Simulation summary

At the DFT (PBEsol) level, Ir_Rh at the 60° 1/2⟨110⟩ dislocation in Rh [Fm-3m, #225] (b = 1/2⟨110⟩, line direction ⟨110⟩, slip plane (111), defect spacing of 8.0 Å along the line) shows a dNN(Ir) at the dislocation core of 2.64 Å, a Loewdin partial charge of the iridium atom at the dislocation core of 0.24 e, a distance from the dislocation core center to the most stable site of 5.0 Å and a percentage excess in Voronoi volume at its preferred site in the pristine core of 4.4 %.

At the r2SCAN meta-GGA level, an extra Ir atom in amorphous SiO2 (charge +3, mean over cells' lowest sites) (remark: this method missed its lab check; a learned potential made the glass) shows a shortest interatomic distance from Ir of 1.96 Å.